First-principles data

| Compound | Symmetry | System | Theory | Remark | Result |
|---|---|---|---|---|---|
| Sc2Te3 | - | free-standing 2D crystal, +1% uniaxial strain along the shortest lattice vector | DFT-PBE | - | VBM depth below vacuum 5.32 eV |
| Sb2Te3 | R-3m | -1% biaxial strain in the (0001) plane | PET-OMat-S+D3(BJ) (machine-learned potential) | - | lowest zone-centre optic mode frequency (negative when imaginary) 49.43 cm-1 |
| AlInN2 | R3m | +2% biaxial strain in the (0001) plane | DFT-PBE | - | volume per atom 13.6 Å³ per atom |
| rhombohedral perovskite KNbO3 | - | - | DFT (LDA) | - | Voigt–Reuss–Hill shear modulus 61.29 GPa; Hill Young's modulus EH 164.2 GPa; elastic stiffness coefficient c11 279.2 GPa; elastic stiffness coefficient c12 126.3 GPa; elastic stiffness coefficient c13 111.8 GPa |
| monoclinic Ag3VO4 | - | - | DFT-PBEsol | - | hole effective mass (harmonic mean over directions) 1.097 mₑ |
| HfWC2 | R-3m | - | rSCAN | - | near-Fermi-level density of states (DOS, window half-width ≈ 0.2 eV) 0.266 states/eV per atom; average band velocity magnitude at EF 6.344 10⁵ m/s |
| CsSb2 | Fd-3m | - | DFT-PBEsol | doubtful | E_f -0.26 eV atom⁻¹ |
| Al4N3Sb | P3m1 | under 2 GPa pressure | SevenNet-0 (machine-learned potential) | - | volume per atom 14.0 Å³ per atom |